DFT results

| crystal | space group | case | measured | functional | remark | result |
|---|---|---|---|---|---|---|
| cubic TaCo2 | Fd-3m | Pd replacing Ta, 1-in-8 replacement | - | PBEsol+DMFT | - | largest paramagnetic-state d-shell local moment at long times 0.280 μ_B; largest unscreened (instantaneous) d-shell local moment 1.482 μ_B |
| orthorhombic tungstic oxide | P2_12_12_1 | Mo replacing W, 1-in-8 replacement | - | PET-OMAD-S (machine-learned potential) | - | substitution energy 0.9 eV |
| ZrRh6Ge4 | P-6m2 | neutral C interstitial, 33-atom cell, from the pure elements | - | SCAN | doubtful: it includes the strain energy of another functional's geometry | formation energy 2.0 eV |
| rhombohedral Li8NbO6 | R-3 | S replacing O, with 16.7% sulfur | - | PBEsol+DMFT | - | largest paramagnetic-state d-shell local moment at long times 0.896 μ_B; largest unscreened (instantaneous) d-shell local moment 1.511 μ_B |
| LaSeO | Cmce | - | - | SevenNet-l3i5 (machine-learned potential) | - | Debye temperature derived from elastic moduli 275.4 K |
| trigonal Hf5S3Se5Te2 | P3m1 | - | - | r2SCAN+D3(BJ) | - | a 3.750 angstrom; c-axis lattice parameter 31.24 angstrom |
| (100) orthorhombic BeZn2Te3 surface | Imm2 | d_slab = 4.2 Å | - | HSE12 | - | calculated energy band gap 3.6 eV |
| (001) pseudobrookite-type Sc2TiO5 surface | - | d_slab = 10.0 Å | - | r²SCAN | - | conduction band minimum below the vacuum level 3.8 eV |
| InGaTe3 | P21/c | (001) surface, 22.1 Å film | - | HSE06 | - | mean distance to the closest neighbouring atom 2.641 angstrom; extent of the slab's atomic coordinates along the surface normal 21.40 angstrom; shortest interatomic contact 2.502 angstrom |
| (100) tetragonal GdZnAsO surface | P4/nmm | d_slab = 7.9 Å | - | PBEsol | - | conduction band minimum below the vacuum level 3.0 eV |
| orthorhombic WRh2 | Fmmm | - | - | PET-MAD-S 1.6 (machine-learned potential) | - | cell volume per atom 14 Å³ per atom |
| (10-10) hexagonal HfZr2 surface | P6/mmm | d_slab = 4.3 Å | - | HISS | doubtful: it includes the strain energy of another functional's geometry | surface energy 2.2 J m-2 |
| triclinic SrMg5SeS5 | P1 | - | - | ωB97X | - | calculated energy band gap 8.7 eV |
| hexagonal Mg3Pd2Ag3 | P-62m | Cd replacing Mg, 1-in-9 replacement | - | r2SCAN+rVV10 | doubtful: it includes the strain energy of another functional's geometry | substitution energy 0.3 eV |
| tetragonal Zr4GaAl | P4/mcc | Sn replacing Ga, 1-in-4 replacement | - | PET-MAD-S 1.6 (machine-learned potential) | - | substitution energy 0.2 eV |
| monoclinic Ba2ScP2 | C2/c | C replacing P, 1-in-12 replacement | - | PBEsol | - | substitution energy 3.2 eV |
| monoclinic cuprous telluride | C2/m | neutral vacant Cu site (11-fold site), supercell size: 24 atoms | - | HSEsol | - | density of electronic states g(E) within roughly 0.4 eV on either side of the Fermi level 0.178 states/eV per atom |
| (100) monoclinic FePt2Ni8 surface | C2/m | d_slab = 18.5 Å | - | PBEsol | - | surface energy 2.6 J m-2 |
| 2H-carborundum | P6_3mc | Ir replacing Si, with 6.25% iridium | undoped SiC (2H, P63mc): band gap = 3.2 eV | DD-r2SCANH | - | calculated largest eigenvalue gap in the neighborhood of the Fermi level 1.104 eV; calculated ε(lowest unoccupied) − ε(highest occupied) 1.042 eV; net spin magnetization integrated over the cell 1 μ_B; largest on-site spin moment 0.305 μ_B |
| orthorhombic Ti2VPt | Ama2 | - | - | HSE06 | - | E_f -0.7 eV atom⁻¹ |
| L12 PtNi3 | - | Ca replacing Pt, 1-in-8 replacement | - | PBEsol | - | substitution energy 1.4 eV |
| CsCl-type LaAg | Pm-3m | (110) surface, 13.3 Å film | - | r²SCAN | - | density of electronic states g(E) within roughly 0.2 eV on either side of the Fermi level 0.987 states/eV per atom |
| mcbirneyite (copper(II) orthovanadate) | - | Bi replacing Cu (4-fold site), 1-in-6 replacement | - | PBEsol | - | density of electronic states g(E) within roughly 0.4 eV on either side of the Fermi level 0.251 states/eV per atom; spin polarization near the Fermi level -39.19 %; net spin magnetization integrated over the cell 3.982 μ_B; largest on-site spin moment 0.536 μ_B |
| (010) monoclinic LiMnF4 surface | P2_1/c | d_slab = 9.3 Å | - | HSE06 | - | largest on-site spin moment 3.457 μ_B |